First-principles data

- SrMg2Ag (space group Cmcm): DFT-PBE theoretical density 3.71 g/cc, formation energy ΔE_cp relative to the most competing phases -31 meV per atom, cohesive energy E_c 2.01 eV atom⁻¹, density of states at the Fermi energy 0.58 per eV per atom
- Lu3Y2Ge3 (space group Cmcm): DFT-r2SCAN theoretical density 8.07 g/cc, formation energy ΔE_cp relative to the most competing phases -2 meV per atom, cohesive energy E_c 5.00 eV atom⁻¹, density of states at the Fermi energy 0.46 per eV per atom